Formula; Space group; Case; experiment; Theory; Remark; net magnetic moment μ [μB per atom]
Ca2Pd2CoNiP4; C222; -; -; r²SCAN+rVV10; -; 0.2
TaFeNi2; I4/mmm; -; -; r²SCAN+rVV10; -; 0.6
Hf2CrN; R-3m; -; -; r²SCAN-L; -; 0.8
Y2Co2In; Immm; keeping the Y2Ir2In lattice; -; HISS; -; 0.5
TiTaCoAl5; P4/mmm; keeping the TiTaNbAl5 lattice; -; r²SCAN+rVV10; -; 0.5
MnAu2Ga; Fm-3m; ε_[110] = +1.2%, uniaxial; -; r²SCAN; -; 1.0
MgMnO2; P4/mmm; -; -; LDA; not the ground state; 1.0
ZnNi2Cu3; P6/mmm; keeping the MgNi2Cu3 lattice; -; AM05; -; 0.0
MnWV4; I-4m2; -; -; SCAN; -; 0.3
Au2TiAl; P4/mmm; -; -; optB86b-vdW; -; 0.2
Mn5As; Cmmm; keeping the Co5As lattice; -; PBEsol; doubtful; 0.5
tricobalt nitride (Co3N); P6_322; -; -; WC; -; 0.7
Ta2MnVPt4; Cmmm; -; -; MS-B86bl; -; 0.5
Eu2FeH6; Fm-3m; -; -; HSE06; -; 1.6
In2MnZnF6; Fm-3m; (110)-plane biaxial strain: +2%, cell clamped out of plane; -; PBEsol; -; 0.5
Zr2Co2Au; Immm; -; -; HSE06; doubtful: it relaxed to a cell whose proportions differ from the given one's by over 8%; 0.3
L21 ScCo2Sn; -; ε_biax = +3% in the (001) plane; unstrained ScCo2Sn (Fm-3m): saturation moment per atom 0.255 μB (at 4.2 or 5 K); LDA (VWN); -; 0.3
K2V2Br5Cl; Amm2; -; -; r²SCAN+rVV10; not the ground state; 0.6
CoCu3; C2/m; -; -; PBEsol; -; 0.4
VSnO4; Cmmm; -; -; PBEsol+U; -; 0.2
V4SiSe8; F-43m; -; -; r²SCAN; -; 0.3
FeRhSi2; P4/mmm; -; -; LDA; -; 0.2
LaGdLu2Co4Si4; Imm2; -; -; HISS; doubtful: the cell isn't fully relaxed; 1.2
full-Heusler Co2FeSi; -; ε_[001] = -3.6%, uniaxial; unstrained Co2FeSi (full Heusler, Fm-3m): saturation moment per atom 1.48 μB; OFR2; -; 1.4